DFT results

With HSE, we obtain for interstitial H near the interface of nitrided SiO2 on the polar faces of 4H-SiC (0.3 Å into the amorphous SiO2 from interface 2, the C face, (000-1), of 4H-SiC against nitrided SiO2, bonded to 1 N at charge +1, bonded to 1 C at charge -1) (remark: one site in one model; includes a wider rearrangement of the stack; its rebonding leaves an atom further out short of a bond; this method missed its lab check) a thermodynamic charge-state transition energy (+1/-1) measured from the valence band top of 4H-SiC of 1.59 eV, a +1/-1 charge-transition level with respect to the 4H-SiC CBM, positive below it of 1.54 eV, a (+1/-1) charge transition level above the VBM of amorphous SiO2 of 3.86 eV and a trap depth below the conduction band of amorphous SiO2, +1/-1 transition of 3.61 eV.